DFT results

(010) Ga₂PSb surface [#12], d_slab = 5.5 Å; HISS; work function: 4.20 eV
RhBiS₂ [#166], O dopant on a S site, sublattice concentration 1/14; SevenNet-0 (machine-learned potential); substitution energy: -0.71 eV
PtNi₁₄Cu [#38], neutral Ni-site vacancy (site 2 of 7), supercell size: 48 atoms; PBEsol; density of states within about 0.4 eV of the Fermi level: 1.527 states/eV per atom; spin polarisation near the Fermi level: -61.15 %; largest spin moment on one atom: 0.717 μB
BaPt4Al4 [I4/m]; PBEsol (remark: without LO-TO splitting); top optical phonon: 372 cm-1
(10-10) Y₂ZrZn₃ surface [#164], d_slab = 12.6 Å; r2SCAN; work function: 3.11 eV
Pd₄Ag₅Sn₃ [#156], Bi dopant on a Sn site (next to 6 Ag and 6 Sn), sublattice concentration 1/12; r2SCAN+rVV10; density of states within about 0.4 eV of the Fermi level: 0.329 states/eV per atom
Cs₂GeAs₂ [#72], neutral Ge antisite on the As site, vs. pure elements, 30 atoms/cell; HSE06 (remark: doubtful: it includes the strain energy of another functional's geometry); defect formation energy: 1.36 eV
(010) SnPtO₄ surface [#65], d_slab = 6.6 Å; PBEsol; theoretical band gap: 0.00 eV
La2PbI2 [R-3m], neutral La vacancy, 35-atom cell; r2SCAN+D3(BJ); net spin moment of the cell: 1 μB; largest spin moment on one atom: 0.129 μB
mitrofanovite Pt₃Te₄, Li dopant on a Pt site (next to 3 Pt and 3 Te), sublattice concentration 1/12; MS-PBEl; density of states within about 0.4 eV of the Fermi level: 0.366 states/eV per atom
thiodithiazyl dichloride (N₂S₃Cl₂), 2D slab; r2SCAN (remark: doubtful); ionization energy: 6.38 eV
Sc₃Ni₄Ge₄ [#71], As dopant on a Ge site (9-fold site), sublattice concentration 1/12; LDA; density of states within about 0.4 eV of the Fermi level: 0.553 states/eV per atom
(001) Sr₂SnS₃ surface [#15], d_slab = 11.9 Å; PBEsol; ionization energy: 3.65 eV
Pb2Sn2Te3Se [Cm]; r2SCAN+rVV10; mean electron mass: 0.21 m_e
Li3AlGa2O6 [Cm], (010) surface, 13.8 Å film; HSE12 (remark: doubtful: it includes the strain energy of another functional's geometry); surface energy: 0.78 J/m2
α-lead(IV) oxide [#60]; WC; theoretical gap between filled and empty levels: 0.000 eV